DFT results

## La8Mg2Zn (C2/m)
r2SCAN results
mean Bader basin volume (La): 34.1 Å³
mean Bader basin volume (Mg): 30.2 Å³
mean Bader basin volume (Zn): 34.7 Å³

## monoclinic calcium cobalt rhodium oxide (Ca$_{3}$CoRhO$_{6}$) (C2/c)
r2SCAN+U results
mean Bader basin volume (Ca): 11.4 Å³
mean Bader basin volume (Co): 10.3 Å³
mean Bader basin volume (Rh): 10.1 Å³
mean Bader basin volume (O): 12.7 Å³